DFT results

1. corundum-type Ga₂O₃, interstitial titanium, in the growth that favours it most, with chemical potentials relative to the elements of -3.44 eV for Ti: r2SCAN with HSE06 band edges + a hydrogenic model with r2SCAN's band mass (remark: a lower state may be missing; not checked against measurements) formation energy with Fermi level at valence band top (charge 0) 6.98 eV
2. orthorhombic Rh₅Ga₂As (Pbam, No. 55), r2SCAN structure, axes c < a < b: r2SCAN+SOC + Boltzmann transport with a constant mean free path (remark: not checked against measurements) transverse orbital magnetoresistance Δρ/ρ (averaged over three axes, with field times mean free path at 100 T nm) 2.6 %, transverse orbital magnetoresistance Δρ/ρ (averaged over three axes, with field times mean free path at 1000 T nm) 72 %, longitudinal orbital magnetoresistance Δρ/ρ (averaged over three axes, with field times mean free path at 100 T nm) 0.94 %, longitudinal orbital magnetoresistance Δρ/ρ (averaged over three axes, with field times mean free path at 1000 T nm) 19 %
3. elementary step SiH₃CH₃* → SiH₂CH₃* + H* on the Ru/Si-terminated (110) surface of RuSi in the CsCl structure type: rev-vdW-DF2 (remark: it probably has a faster way to split) Si-H distance in the transition state (breaking bond) 3.26 Å, magnitude of the transition state's imaginary frequency (rigid slab) 485 cm-1, net Bader charge on the adsorbate in the transition state 0.03 e, zero-point correction to the forward barrier -0.07 eV
4. monoclinic InGaZnO₄ (P2/m, No. 10), indium–oxygen divacancy, with its cations ordered, in its lowest form at each charge: DFT-HSE06 (remark: not checked against measurements) transition level above valence band (0/-1) 1.12 eV, pressure coefficient of the transition level's height above the valence band (0/-1) -9 meV/GPa, pressure coefficient of the transition level's depth below the conduction band (0/-1) 32 meV/GPa